Crystal & Space group & Case & Functional & Remark & Result \\
\hline
LaRuGe$_{3}$ & I4mm & after r2SCAN structural relaxation & PBEsol & - & ballistic conductance per unit area across the (001) plane 0.501 ×10¹⁵ S/m²; ballistic conductance per unit area across the (100) plane 0.342 ×10¹⁵ S/m²; ballistic conductance per unit area across the (110) plane 0.336 ×10¹⁵ S/m²; ballistic conductance per unit area across the (101) plane 0.381 ×10¹⁵ S/m²; ballistic conductance per unit area across the (111) plane 0.359 ×10¹⁵ S/m² \\
gaseous MnCp2 & - & - & ωB97M-V//ωB97X-D3(BJ) & a ground state's spin is unsure & energy of the doublet relative to the sextet 12.3 kJ/mol \\
amorphous gallium-zinc oxide (1:2 Ga:Zn) & - & Zn atom (neighbours O at 1.91, 1.91 and 2.02 Å; H at 1.71 Å; nearest metal Zn at 2.83 Å; 1.71 Å from the defect) at interstitial H (charge -1; as H on metal; nearest metals Zn at 1.7 Å, Zn at 1.7 Å, Zn at 2.8 Å, Ga at 2.8 Å and Zn at 3.1 Å) & HSE06 on r2SCAN geometries & such values missed their lab check; a learned potential made the glass; usually not the lowest form at this charge & ⁶⁷Zn quadrupole coupling C_Q (eQV_zz/h) -22.2 MHz; quadrupole asymmetry parameter η 0.42 \\
amorphous InGaZnO_x (In/Ga/Zn molar ratio 1/1/4) & - & O atom (bonded to 1 In and 3 Zn; 3.59 Å from the defect) at an O vacancy holding one H (charge -1; as H on metal; the missing O was bonded to 1 In, 1 Ga and 1 Zn; nearest metals Ga at 2.0 Å, In at 2.1 Å, Zn at 2.4 Å, In at 3.2 Å and Zn at 3.5 Å) & r2SCAN & such values missed their lab check; a learned potential made the glass; it may ionize in a larger cell; metals trap two of the electrons, and in HSE06 such forms are almost never as stable as charge +1 & ¹⁷O quadrupole coupling constant (C_Q) -2.36 MHz; quadrupole asymmetry parameter η 0.48 \\
layer of F adatoms on the Ni-terminated (100) face of delta-phase Ni$_{2}$Si (axes b < a < c) & - & slab cell with a surface area of 1.05 nm² & rev-vdW-DF2 & not checked against measurements; the surface itself rearranges & E$_{form}$ per adsorbate (mean, 5.7 nm⁻², F$_{2}$(g) reference) -3.46 eV; E$_{form}$ per adsorbate (mean, 7.6 nm⁻², F$_{2}$(g) reference) -3.44 eV; E$_{form}$ per adsorbate (mean, 9.6 nm⁻², F$_{2}$(g) reference) -3.33 eV; E$_{form}$ per adsorbate (mean, 11.5 nm⁻², F$_{2}$(g) reference) -3.28 eV \\
Al–Ge co-doped polar o-phase HfO$_{2}$ (Pca2_1) with Al on 12.5% and Ge on 6.25% of cation sites, compensated by vacancies on 3.12% of O sites & - & fully relaxed, one Hf$_{26}$Al$_{4}$Ge$_{2}$O$_{62}$ SQS, uniform switching through the tetragonal P4_2/nmc structure & r2SCAN+rVV10 & not checked against measurements; the polar phase is strongly distorted; the tetragonal structure is distorted & activation barrier for ferroelectric switching 41.7 meV per formula unit; energy of the polarization-reversed state with respect to the starting state, for a fixed dopant arrangement 23.7 meV per formula unit; spontaneous polarisation along c, taken as half the switched charge 32.3 μC cm⁻² \\
gas-phase reaction Al(N(CH3)2)2(Me-amd) → Al(CH3NC(CH2)NCH3)(N(CH3)2) + HN(CH3)2 & - & Me-amd: N,N'-dimethylacetamidinate & r2SCAN+rVV10//PBE0-D3(BJ) & the same calculation in ωB97M-V missed its lab check on main-group barriers; the saddle lies below the separated products & one-step enthalpy of activation, 298 K 155.7 kJ/mol \\
gaseous V(OH)3 & - & name: trihydroxovanadium & ωB97M-V//ωB97X-D3(BJ) & - & GS spin multiplicity 3 \\
Cu interstitial in a-Hf$_{2}$Si$_{2}$O$_{5}$N$_{2}$ & - & total charge +2, E$_{F}$ halfway between the band edges, sample mean over cells with the metal at each cell's lowest-energy site & PBEsol on r2SCAN geometries & not checked against measurements; a learned potential made the glass & insertion energy relative to bulk Cu 2.29 eV; solution energy with a gas-phase Cu atom as reference -1.79 eV \\
Mo (110), bare & - & reaction MoO2Br2 → MoO2Br* + Br* at a full inhibitor layer of bis(dimethylamino)dimethylsilane (bound by SiMe2(NMe2)2 → SiC6H17N2* + ½ H2; 2.0 per nm²), less one molecule per cell,, in-plane cell area 1.54 nm², pressure of the gas 10 Pa & transition-state theory on rev-vdW-DF2//r2SCAN+rVV10 & not checked against measurements; an unconfirmed saddle; other bonds change too; the product can fall back, so it assumes a further step that takes 1 s; with estimated vibrations & log10 of the net turnover frequency in s⁻¹ at 250 °C, neglecting competing reactions 1.9; log10 of the net turnover frequency in s⁻¹ at 400 °C, neglecting competing reactions 1.5; log10 of the net turnover frequency in s⁻¹ at 550 °C, neglecting competing reactions 1.2 \\
C54 TiSi2(100) with a flat, clean surface & - & primitive surface cell, with a the shortest axis and c the longest & r2SCAN & not checked against measurements & proportion of electrons scattered into another band on reflection 0.36 \\
zinc-blende GaAs & - & vacancy–H complex (V$_{\mathrm{As}}$–H$_{\mathrm{i}}$), charge 0, atom: As with 4 Ga at 2.41 to 2.49 Å, 4.0 Å from the defect & HSE06 ΔSCF on r2SCAN geometries & such values missed their lab check; one k-point can split like atoms by about 0.3 eV & change in arsenic 3d binding energy from its perfect-crystal value 0.20 eV \\